First-principles data

| compound | symmetry | system | theory | remark | result |
|---|---|---|---|---|---|
| trigonal TaWN<sub>2</sub> | P3m1 | biaxially strained by +1.5% in the (0001) plane | SevenNet-0 (machine-learned potential) | - | strain energy E<sub>s</sub> 7.334 meV atom⁻¹; average in-plane stress (tensile positive) 6.106 GPa |
| cubic PtPdSi | F-43m | - | LDA | - | N(E) within ~0.2 eV of E<sub>F</sub> 0.448 states/eV per atom; average Fermi velocity 6.467 10⁵ m/s |
| hexagonal Ca<sub>2</sub>EuAl<sub>3</sub>Si<sub>3</sub> | P6<sub>3</sub>/mmc | - | PBE+U | - | a-axis length 4.219 Å; lattice parameter c 26.63 Å |
| GeSe | - | sheet, uniaxial Δa/a<sub>0</sub> = +0.8%, with a the shortest lattice vector | PBEsol | - | a-axis length 3.970 Å; b 4.035 Å; mean NN distance 2.506 Å; separation of the outermost nuclei along the surface normal 2.652 Å; shortest Ge–neighbor distance in the first coordination shell 2.506 Å; largest Ge–ligand distance in the first coordination shell 3.001 Å |
| Ba2FeO6Sn | P4/mmm | - | PBEsol | - | maximum local spin moment 2.906 Bohr magnetons |
| BaAl2TiO6 | P4/mmm | - | r²SCAN | doubtful: it includes the strain energy of another functional's geometry | formation energy -2.83 eV per atom |
| osbornite (TiN) | - | uniaxially strained by -0.75% along [111] | revPBE | - | N(E) within ~0.2 eV of E<sub>F</sub> 0.407 states/eV per atom; average Fermi velocity 7.230 10⁵ m/s |
| CdMnSe2 | Cm | +1.6% biaxial strain in the (010) plane, other dimensions held | LDA | - | net magnetization 0.00 μ_B/atom |
| trigonal Al<sub>3</sub>P<sub>2</sub>As | P3m1 | - | PBEsol | - | low-frequency dielectric constant 10.9 |
| hexagonal La<sub>5</sub>AgPb<sub>3</sub> | P6<sub>3</sub>/mcm | biaxially strained by +0.8% in the (10-10) plane | r²SCAN | - | volume 32.9 A^3/atom |
| cubic Pt<sub>3</sub>Si<sub>7</sub> | Im-3m | - | LDA | - | volume 15.5 A^3/atom |
| SnCdS2 | - | sheet | PBEsol | - | harmonic average of the effective mass of holes over crystal directions 0.608 mₑ |